First-principles data

| crystal | space group | theory | Voigt–Reuss–Hill shear modulus [GPa] | Young's modulus (Voigt–Reuss–Hill average) [GPa] |
|---|---|---|---|---|
| Ti3VSi4 | Pmmm | PET-OMat-S (machine-learned potential) | 48.75 | 131.0 |